DFT results

Formula  Symmetry  System  Functional  Remark  Result  observed
TaW2MoS8  P3m1, No. 156  +3% uniaxial strain along [1-100]  PBE+D3(BJ)  -  density of electronic states g(E) within roughly 0.4 eV on either side of the Fermi level 0.174 states/eV per atom; energy difference ΔE with respect to the unstrained lattice 10.15 meV atom⁻¹; uniaxial stress (tension positive) 6.085 GPa  -
CoNi7Si3Ge  Pm, No. 6  -1.2% uniaxial strain along [001]  RPBE  -  density of electronic states g(E) within roughly 0.4 eV on either side of the Fermi level 0.444 states/eV per atom  -
AuCu9In2  Cmmm, No. 65  at 6 GPa  LDA  -  calculated energy gap 0.00 eV  -
ordered Fe2As0.5P0.5  P4mm, No. 99  +1.2% biaxial strain in the (001) plane  PBEsol  -  strain perpendicular to the (001) plane -0.891 %  -
GaIn2Sb3  Cc, No. 9  -  SevenNet-l3i5+D3(BJ) (machine-learned potential)  -  Debye temperature (elastic) 163.6 K  -
Te2SeO9  P-3m1, No. 164  at 8 GPa  PBE  doubtful  density of electronic states g(E) within roughly 0.4 eV on either side of the Fermi level 0.288 states/eV per atom  -
VMoCo2Si2  Pmn21  -1.5% biaxial strain in the (001) plane  PBEsol  -  density of electronic states g(E) within roughly 0.4 eV on either side of the Fermi level 0.724 states/eV per atom; average in-plane stress (tensile positive) -6.815 GPa  -
chromatite (calcium chromate(VI))  -  +1.5% biaxial strain in the (001) plane  PBE  doubtful  harmonic mean of the directional hole effective masses 5.393 m_0  -
WO3  P4/nmm  -  PBEsol  doubtful  lowest zone-center optical phonon frequency (negative if imaginary) -187.3 cm⁻¹  -
Al2InN3  Immm, No. 71  -  SevenNet-0+D3(BJ) (machine-learned potential)  -  G_VRH 123.2 GPa; VRH-averaged elastic modulus E 305.8 GPa; Poisson's ratio from the Hill-averaged bulk and shear moduli 0.241; polycrystalline P-wave velocity 7.788 km/s; transverse sound velocity vt of the polycrystalline aggregate 4.548 km/s; Debye temperature (elastic) 701.8 K  -
rhombohedral bismuth iron oxide  R3c, No. 161  +2% uniaxial strain along [0001]  rSCAN  not the ground state  magnetization M 1.00 μ_B/atom  BiFeO3 (perovskite): saturation moment per atom = 0.01 μB (in a saturating field, 5 K, weak ferromagnetism of canted antiferromagnet, epitaxial film, SQUID magnetometry)
Y2Ni12As7  P-6, No. 174  +2% biaxial strain in the (0001) plane  PBE  -  atomic volume 14.2 Å^3/atom  -
Ba2HfPbO6  P4/mmm, No. 123  -  HSE06  -  calculated energy gap 1.59 eV  -
NaLi2Sc3N3Cl3  Cm, No. 8  +2.4% biaxial strain in the (010) plane, other dimensions held  AM05  -  calculated energy gap 3.43 eV  -
MnCoAlSi  F-43m, No. 216  -  PET-OMat-S (machine-learned potential)  -  atomic volume 11.2 Å^3/atom  -
CuZnH2  P4/mmm, No. 123  -  PET-OMAD-S (machine-learned potential)  -  atomic volume 8.1 Å^3/atom  -